[r2SCAN meta-GGA] AgAlCr4S8 in F-43m, at 300 kelvin: cubic anharmonicity of the forces at classical thermal amplitudes as a percentage of the harmonic term = 17, four-phonon share of heat-carrying phonon scattering in per cent = 6, percent of lattice heat conduction due to interband phonon tunneling = 2
[r2SCAN+rVV10] CdZnTe2 in I-42d, at 300 kelvin: cubic anharmonicity of the forces at classical thermal amplitudes as a percentage of the harmonic term = 23, four-phonon share of heat-carrying phonon scattering in per cent = 22, percent of lattice heat conduction due to interband phonon tunneling = 2
[r2SCAN+U] MnPdAsO6 in C2/c, at 600 kelvin: cubic anharmonicity of the forces at classical thermal amplitudes as a percentage of the harmonic term = 17, four-phonon share of heat-carrying phonon scattering in per cent = 5, percent of lattice heat conduction due to interband phonon tunneling = 9
[r2SCAN+rVV10] Sr2SeS in R-3m, at 300 kelvin: cubic anharmonicity of the forces at classical thermal amplitudes as a percentage of the harmonic term = 17, four-phonon share of heat-carrying phonon scattering in per cent = 10, percent of lattice heat conduction due to interband phonon tunneling = 1
[r2SCAN+rVV10] BiScS2 in P1, at 300 kelvin: cubic anharmonicity of the forces at classical thermal amplitudes as a percentage of the harmonic term = 20, four-phonon share of heat-carrying phonon scattering in per cent = 22, percent of lattice heat conduction due to interband phonon tunneling = 11
[r2SCAN meta-GGA] DyBi2O4Br in P4/mmm, at 300 kelvin: cubic anharmonicity of the forces at classical thermal amplitudes as a percentage of the harmonic term = 15, four-phonon share of heat-carrying phonon scattering in per cent = 10, percent of lattice heat conduction due to interband phonon tunneling = 3
[r2SCAN meta-GGA] NiAl2S4 in P4122, at 300 kelvin: cubic anharmonicity of the forces at classical thermal amplitudes as a percentage of the harmonic term = 17, four-phonon share of heat-carrying phonon scattering in per cent = 3, percent of lattice heat conduction due to interband phonon tunneling = 4
[r2SCAN meta-GGA] Pr4Si3S12 in R3c, at 300 K: cubic anharmonicity of the forces at classical thermal amplitudes as a percentage of the harmonic term = 16, four-phonon share of heat-carrying phonon scattering in per cent = 22, percent of lattice heat conduction due to interband phonon tunneling = 40
[r2SCAN meta-GGA] La3BeSbS7 in P63, at 600 kelvin: cubic anharmonicity of the forces at classical thermal amplitudes as a percentage of the harmonic term = 27, four-phonon share of heat-carrying phonon scattering in per cent = 9, percent of lattice heat conduction due to interband phonon tunneling = 37
[r2SCAN+U] Fe5O8 in C2/m, at 300 kelvin: cubic anharmonicity of the forces at classical thermal amplitudes as a percentage of the harmonic term = 16, four-phonon share of heat-carrying phonon scattering in per cent = 6, percent of lattice heat conduction due to interband phonon tunneling = 8
[r2SCAN meta-GGA] CaRh2B2 in Fddd, at 300 kelvin: cubic anharmonicity of the forces at classical thermal amplitudes as a percentage of the harmonic term = 15, four-phonon share of heat-carrying phonon scattering in per cent = 4, percent of lattice heat conduction due to interband phonon tunneling = 2
[r2SCAN+U] CoSnO3 in R-3, at 300 K: cubic anharmonicity of the forces at classical thermal amplitudes as a percentage of the harmonic term = 14, four-phonon share of heat-carrying phonon scattering in per cent = 5, percent of lattice heat conduction due to interband phonon tunneling = 2